Simulation summary

| crystal | space group | functional | volume [Å³ per atom] |
|---|---|---|---|
| ZrHfGe$_2$S$_8$ | P422 | GGA-PBEsol | 18.7 |